Computed values

With r²SCAN+rVV10, we obtain for OH-terminated amorphous SiO₂ (restructured, HF uptake of 5.5 molecules nm⁻²) (1.45 nm^2 surface supercell) (remark: a rebuilt layer, which a real surface needn't reach; from a provisional projection; one patch of a glass that a learned potential made) an average F–Si ICOHP of added F bonded to 1 Si of -8.70 eV and a mean ICOBI per F–Si bond, added F with 1 Si neighbours of 0.64.

With r²SCAN+rVV10, we obtain for F-exchanged Si(100)-(2×1):Cl (one Cl per dimer atom) with 5.1 Cl per nm² converted to F (1.18 nm^2 surface supercell) (remark: from a provisional projection) an average F–Si ICOHP of added F bonded to 1 Si of -8.15 eV and a mean ICOBI per F–Si bond, added F with 1 Si neighbours of 0.67.